Calculations on an Ir substitutional on Si (IrSi) in α-quartz SiO2 (P3221) (charge +2, spin 1/2, about C2 symmetry) with DFT-HSE06 yield a total iridium spin population of 0.48 electrons, a total oxygen spin population of 0.52 electrons and a total silicon spin population of 0.01 electrons.
Calculations on HfCl4 adsorbed on a full inhibitor layer of bis(dimethylamino)dimethylsilane (bound by SiMe2(NMe2)2 + H* → SiC4H12N* + C2H7N; 3.1 per nm²) on amorphous Ta2O5 with 4.7×10¹⁴ OH/cm² (1.27 nm² cell, gas at 10 Pa) with transition-state theory on r2SCAN+rVV10 (remark: not checked against measurements; one patch of a glass that a learned potential made; the slab has a lower form; with estimated vibrations) yield a lg θeq for molecular adsorption at 250 °C, with no reactions considered of -9.3.
Calculations on the gas-phase dissociative ionization e⁻ + AlH3(NH3) → AlH2(NH3) + H⁺ + 2 e⁻ with r2SCAN-D4//ωB97X-D3(BJ) (remark: not checked against measurements) yield a thermodynamic threshold (T = 0 K) of 17.17 eV.
Calculations on the reaction RuCp2 → C10H9Ru* + H* (by C-H scission; RuCp2 = bis(cyclopentadienyl)ruthenium) at a full inhibitor layer of acetic acid (bound by AcOH → C2H3O2* + ½ H2; 7.6 per nm²), less one molecule per cell, on bare Ru(0001) surface (1.57 nm² cell, gas at 10 Pa) with transition-state theory on r2SCAN+rVV10 (remark: not checked against measurements; assumes that the H is carried off; with estimated vibrations) yield a log10 of the net rate per site in s⁻¹ at 150 °C, ignoring competing reactions of -25.0, a log10 of the net rate per site in s⁻¹ at 250 °C, ignoring competing reactions of -20.3 and a log10 of the net rate per site in s⁻¹ at 350 °C, ignoring competing reactions of -17.1.
Calculations on one added water molecule (whole or as two hydroxyls) in amorphous In-Zn oxide (In:Zn = 1:1) (at a site beside a void where it rests at charge 0 as two hydroxyls, with O bonded to Zn at 1.91 Å, Zn at 2.03 Å, In at 2.34 Å, and O bonded to Zn at 1.97 Å, In at 2.23 Å, Zn at 2.29 Å, Fermi level at the conduction band minimum, against water vapour) with HISS (remark: a learned potential made the glass; not checked against measurements, and a related check on crystals missed; without dispersion; one site in one model) yield a formation energy at charge 0 of -1.19 eV.
Calculations on a Cl atom (in Cl3Si; bonded to Si) of the adsorbed product of the step O-H* + SiCl4 → O-SiCl3* + HCl on hydroxylated m-HfO2(-111) with terminal and bridging OH coverages of 2.3 and 2.3 nm⁻² (coverage 0.76 per nm²) with r2SCAN on r2SCAN+rVV10 geometries (remark: the product may have lower forms) yield a ground-state Bader charge of Cl of -0.74 e, a final-state partial charge on Cl from Bader analysis, including the charge of the core hole of 0.03 e and a Bader electron gain ΔN of the adsorbate in response to core ionization (overestimates the transferred charge) of 0.18.
With PBEsol ΔSCF on r2SCAN+rVV10 geometries, we obtain for a surface F atom (bonded to B of the adsorbate; 0.5 Å above the adsorbate-free surface's top heavy atom) beside reacted BCl3 (split into BCl2F (with F from the slab, with no bond to the surface) and Cl (on Si)) on fluorine-passivated Si(100)-2×1 surface with a single F on every dimer atom (coverage 0.85 per nm²) (remark: its lab check passed, but had no case like this; other products may be lower) a BE(F 1s) relative to E_vac of the surface prior to adsorption (single-line experimental calibration) of 692.87 eV.
Calculations on W (Im-3m) (in compression along [111], other stresses relaxed) with DFT-r2SCAN yield a transverse strain along [1-10] at 0.8% compressive strain of 0.2 %, a transverse strain along [1-10] at 2% compressive strain of 0.6 %, a transverse strain along [1-10] at 4% compressive strain of 1.2 %, a transverse strain along [1-10] at 6% compressive strain of 1.8 %, a transverse strain along [1-10] at 8% compressive strain of 2.3 % and a transverse strain along [1-10] at 10% compressive strain of 2.9 %.